Calculated properties

HISS run on Si dangling bond (backed by three C) with added OH near the interface of SiO2 on the polar faces of 4H-SiC (model 2), 0.8 Å inside 4H-SiC from interface 1, SiO2/4H-SiC on the (0001) Si face (remark: one site in one model; the site was built around H, so may be tight; a lower structure may be missing; its depth differs with its charge; not checked against measurements) finished: dissociation energy into the defect plus a free OH radical (positive if bound), charge 0 conserved = 4.89 eV, binding energy (positive if bound) relative to a free OH radical (Fermi level at the VBM of 4H-SiC) = 2.82 eV, binding energy (positive if bound) relative to a free OH radical (Fermi level at mid-gap of 4H-SiC) = 4.66 eV, binding energy (positive if bound) relative to a free OH radical (Fermi level at the CBM of 4H-SiC) = 4.65 eV